First-principles data

| Compound | Case | Functional | Remark | Result |
|---|---|---|---|---|
| pristine Ru(0001) | reaction [C4H9S]* + CCTBA → [C4H9S]Co2(CO)5(C6H10)* + CO (CCTBA = dicobalt hexacarbonyl tert-butylacetylene) at a full inhibitor layer of butanethiol (bound by BuSH → C4H9S* + ½ H2; 5.7 per nm²), 1.57 nm² periodic slab model | r²SCAN+rVV10 | not checked against measurements; from a constrained structure, not a true saddle | TS energy relative to separated reactants 6.79 eV; ΔE‡ (from the adsorbed state) 7.46 eV |
| pristine Cu(111) | reaction HfCp2Me2 → HfC11H13* + CH3* (HfCp2Me2 = bis(cyclopentadienyl)dimethylhafnium) at a full inhibitor layer of butanethiol (bound by BuSH → C4H9S* + ½ H2; 6.1 per nm²), less one molecule per cell,, 1.48 nm² periodic slab model | rev-vdW-DF2//r²SCAN+rVV10 | not checked against measurements; a surface atom is drawn up, over an unknown barrier; from a constrained structure, not a true saddle; the inhibitors move aside, over an unknown barrier | TS energy relative to separated reactants 4.99 eV; ΔE‡ (from the adsorbed state) 5.49 eV; ΔE_TS, inhibited minus uninhibited surface, each at its best site 4.93 eV |
| pristine W(110) | bis(acetylacetonato)dioxomolybdenum adsorbed on a full inhibitor layer of butanethiol (bound by BuSH → C4H9S* + ½ H2; 6.1 per nm²), supercell area 1.48 nm², p_gas = 10 Pa | transition-state theory on optB88-vdW//r²SCAN+rVV10 | not checked against measurements; with estimated vibrations | log10 θ_eq of the intact molecule at 250 °C, neglecting reactions -7.0 |
| clean (100)-oriented TiN surface | reaction LaCp3 → C15H14La* + H* (by C-H scission, on the surface's metal atoms; LaCp3 = tris(cyclopentadienyl)lanthanum) at a full inhibitor layer of aniline (bound by aniline → C6H6N* + ½ H2; 4.5 per nm²), less one molecule per cell,, supercell area 1.78 nm², p_gas = 10 Pa | transition-state theory on r²SCAN+rVV10 | not checked against measurements; with estimated vibrations | Arrhenius activation energy at 250 °C, relative to the adsorbed state 0.83 eV; log10 of the attempt frequency for reaction from the adsorbed state in s⁻¹ at 250 °C 12.7; common logarithm of the forward reaction rate coefficient (per second, from the adsorbed state) at 250 °C 4.7; log10 of the reaction probability at 250 °C -4.9 |
| aminated (001) facet of monoclinic HfO2 with bridge sites occupied by NH2 at 3.8 groups/nm² and OH at 3.8 groups/nm² | reaction C4H9S* + H* → BuSH at a full inhibitor layer of butanethiol (bound by BuSH + NH2* → C4H9S* + NH3; 3.8 per nm²), 1.06 nm² periodic slab model | r²SCAN+rVV10 | the slab has a lower form | d_TS(H–S) of the bond formed in the reaction 1.52 Å; O–H separation at the saddle point for the bond that breaks 1.40 Å; shorter of the two scissile sulfur–hafnium bond distances at the transition state 2.80 Å; longer of the two scissile S–Hf bond lengths in the TS geometry 3.83 Å; lower bound on the imaginary frequency of the transition state 774 cm-1; zero-point energy correction to the activation energy -0.15 eV |
| amorphous SiO2 with 4.1 OH/nm² | Mo(CO)6 adsorbed on a full inhibitor layer of octylphosphonic acid (bound by OctPO3H2 + OH* → PC8H18O3* + H2O; 4.1 per nm²), 1.45 nm² periodic slab model | transition-state theory on ωB97M-V//r²SCAN+rVV10 | not checked against measurements; one patch of a glass that a learned potential made; the slab has a lower form; with estimated vibrations | Arrhenius E_des for intact molecular desorption at 250 °C 0.44 eV; lg(k_des/s⁻¹), molecular desorption, T = 150 °C 11.1; lg(k_des/s⁻¹), molecular desorption, T = 250 °C 12.1; lg(k_des/s⁻¹), molecular desorption, T = 350 °C 12.8 |
| amorphous Si3N4 with 4.3 NH2 and 4.3 NH per nm² | reaction N-H* + Al(iBu)3 → N-Al(iBu)2* + isobutane (Al(iBu)3 = triisobutylaluminium), 2.33 nm² cell, gas at 10 Pa | transition-state theory on rev-vdW-DF2//r²SCAN+rVV10 | this method missed its lab check on sticking probabilities; a lower path may exist; its edge-sharing tetrahedra may be unusually reactive; one patch of a glass that a learned potential made; the slab has a lower form | Arrhenius activation energy at 250 °C, relative to the adsorbed state 1.08 eV; common logarithm of the forward reaction rate coefficient (per second, from the adsorbed state) at 250 °C 0.3; base-10 logarithm of the reverse rate coefficient in s⁻¹ at 250 °C -8.1; log10 of the reaction probability at 250 °C -3.5 |
| OH-terminated wz-CoO(0001), 5.7 bridge-bonded OH per nm², a model for cobalt's native oxide | tricarbonyl(trimethylenemethane)ruthenium adsorbed on a full inhibitor layer of butanethiol (bound by BuSH + OH* → C4H9S* + H2O; 5.7 per nm²), 1.40 nm² periodic slab model | transition-state theory on optB88-vdW//r²SCAN+rVV10 | not checked against measurements; this method nearly closes the oxide's gap; with estimated vibrations | lg(k_des/s⁻¹), molecular desorption, T = 150 °C 12.9 |
| bare amorphous Al2O3 substrate | reaction Ru(tmm)(CO)3 → Ru(tmm)(CO)2* + CO (Ru(tmm)(CO)3 = tricarbonyl(trimethylenemethane)ruthenium) at a full inhibitor layer of (dimethylamino)trimethylsilane (bound by SiMe3(NMe2) → SiC4H12N* + CH3*; 0.9 per nm²), 1.11 nm² periodic slab model | r²SCAN+rVV10 | not checked against measurements; an unconfirmed saddle; one patch of a glass that a learned potential made | TS energy relative to separated reactants 0.75 eV; ΔE‡ (from the adsorbed state) 1.64 eV; ΔE_TS, inhibited minus uninhibited surface, each at its best site 0.73 eV |